Within r2SCAN+rVV10, the reaction Ta-O + CH3OH → Ta-OCH3 + H-O of one molecule with one Ta-O bond in non-crystalline Ta$_2$O$_5$ (in the cleavage product of an individual 1.9 Å Ta–O bond chosen for a low-lying transition state, target Ta bearing 6 O, departing O shared by 2 Ta, bridging angle 130°) (remark: a learned potential made the glass; other bonds change too; the attacked bond doesn't fully break) is found to have a distance from the attacked Ta to the leaving O of 2.12 Å, a distance from the attacked Ta to the molecule's O of 2.12 Å, a distance from the molecule's O to the transferred H of 3.34 Å and a distance from the leaving O to the transferred H of 0.98 Å.